First-principles data

We ran DFT (r2SCAN) on Re substituting for Zn in wurtzite ZnSe in P63mc (1 in 24) and found that its total spin magnetic moment of the cell is 0.994 μ_B and its largest on-site spin moment is 0.508 μ_B. When a neutral aluminum-site vacancy (site 2 of 2) in InGa₅Al₂N₈ in P4̄2m (32-atom cell) is calculated with DFT (r2SCAN), the total spin magnetic moment of the cell is 3 μ_B and the largest on-site spin moment is 0.575 μ_B. When an arsenic substitutional on carbon in RbC₂O₂ in P1̄ (1 in 12) is calculated with DFT (LDA), the total spin magnetic moment of the cell is 1 μ_B and the largest on-site spin moment is 0.215 μ_B. We ran GAM on Ru substituting for Bi in Bi2O2Se in I4/mmm (6.25% Ru) and found that its total spin magnetic moment of the cell is 4.995 μ_B and its largest on-site spin moment is 3.440 μ_B. When a phosphorus substitutional on oxygen (site 4 of 4) in NaI₃O₈ in P4̄ (6.25% P) is calculated with LAK, the total spin magnetic moment of the cell is 1 μ_B and the largest on-site spin moment is 0.402 μ_B. We ran rev-vdW-DF2 on a neutral hydrogen-site vacancy (site 1 of 2) in N₂H₃I₃ in P2₁/m (32-atom cell) and found that its total spin magnetic moment of the cell is 1 μ_B and its largest on-site spin moment is 0.376 μ_B. We ran r2SCAN+D3(BJ) on an iridium substitutional on magnesium in B4 magnesium selenide (1 in 36) and found that its total spin magnetic moment of the cell is 3 μ_B and its largest on-site spin moment is 1.737 μ_B. We ran r2SCAN+D3(BJ)-ATM on Ti substituting for Sc in a sheet of ScI3 (1 in 8) and found that its total spin magnetic moment of the cell is 1 μ_B and its largest on-site spin moment is 0.974 μ_B.